[r2SCAN meta-GGA] hexagonal Ba2Hg3Tl3 in P-6m2, No. 187: volume per atom = 32.2 Å^3/atom
[HSE06, with r2SCAN's spin-orbit correction] orthorhombic Ba3O4Zn in Cmc21, No. 36, light: 250, lifetime: 1, gap: HSE06, bands: semilocal: calculated absorber band gap in the cell = 4.14 eV
[perturbation theory (r2SCAN)] orthorhombic K2Te2Zn in Ibam, No. 72: electronic contribution to the dielectric constant as entered in AMSET = 4.5
[r2SCAN+rVV10] triclinic AsSSi in P-1, No. 2: bulk modulus = 24 GPa
[HSE06 hybrid DFT] Ag2W2O7 in P-1: calculated direct band gap = 2.94 eV
[HSE06 with spin-orbit coupling] tetragonal AlCa3O7Sb in I4mm, No. 107: CB-edge spin splitting Δc from HSE06 = 0.000 meV, HSE06+SOC band gap = 3.74 eV, VBM spin splitting (HSE06) = 0.000 meV, Rashba spin-orbit coupling parameter at the top of the valence band in HSE06 = 0.00 eV Å, αR (CBM, HSE06) = 0.0249 eV Å, offset of the smallest direct gap above the band gap from the HSE06 hybrid functional with spin-orbit interaction = 0.60 eV
[HSE06 hybrid DFT] hexagonal BaBiNa in P-62m, No. 189: E_f = -0.92 eV atom⁻¹
[r2SCAN+rVV10] melilite-type strontium magnesium disilicate: r2SCAN Boltzmann-transport lattice thermal conductivity κl along the best-conducting direction at 300 K = 3.49 W/m-K
[a photodiode's simulation (drift-diffusion, with HSE06's gap and AMSET on r2SCAN's bands)] tetragonal YOF in P4/nmm: bandwidth-efficiency product (BEP) = 0.00 GHz, QE (λ = 193 nm) = 0.00 %
[r2SCAN meta-GGA] Na2InAlTe4 in I-4: volume per atom = 36.1 Å^3/atom
[r2SCAN meta-GGA] SrRh4Si3 in P4/mmm: volume per atom = 16.6 Å^3/atom
[a fit to the RPA's screening (on r2SCAN's bands)] BaLa2O4 in Pnma: reciprocal screening length = 1.36 Å⁻¹